{"formula": "Rb3At2IBr3Cl3", "sg": "Cm, No. 8", "xc": "DFT-PBEsol", "cell volume per atom [Å^3/atom]": 35.6}
{"formula": "ZrAlGa2", "sg": "P4/mmm, No. 123", "xc": "BEEF-vdW", "cell volume per atom [Å^3/atom]": 17.5}